With DFT-LDA, we obtain for KNa2YBr6 [R3, #146] (remark: doubtful: it includes the strain energy of another functional's geometry) a formation energy of -1.97 eV per atom.
With PET-OMAD-S (machine-learned potential), we obtain for CsCuCdSeS [C2/m, #12] a formation energy of -0.68 eV per atom.